DFT results

1. ZrSiGe2 [P3m1, No. 156]: PBEsol volume 24.8 Å³ per atom
2. Al2ScInN4 [R3m]: PET-OMAD-S (machine-learned potential) volume 10.1 Å³ per atom
3. Mn2FeNi3 [Pmmm, No. 47]: MEAM (force field) (remark: doubtful: it relaxed to a cell whose proportions differ from the given one's by over 8%) volume 11.6 Å³ per atom
4. titanium monosilicide (TiSi) [Cmmm, No. 65], +2% biaxial strain parallel to (100): PBEsol volume 14.4 Å³ per atom